DFT results

Ti4MoWC4 (Pm) (-0.75% biaxial strain in the (001) plane) was studied in r2SCAN, where its mean density of states in a window of roughly ±0.2 eV centred on EF equals 0.256 states/eV per atom, its elastic strain energy equals 2.034 meV/atom and its mean in-plane normal stress in the tension-positive convention equals -3.899 GPa.
Within LDA, orthorhombic AgAuSn₈ (#21) is found to have a mean density of states in a window of roughly ±0.2 eV centred on EF of 0.465 states/eV per atom.